Simulation summary

cubic Y2O3 [Ia-3], interstitial Zn by G0W0 from r²SCAN + r²SCAN relaxation energies (remark: a lower state may be missing; a charge may not be stable; the host's gap may be too narrow; not converged with the cell's size; not checked against measurements) → transition level above valence band (0/-1) 5.46 eV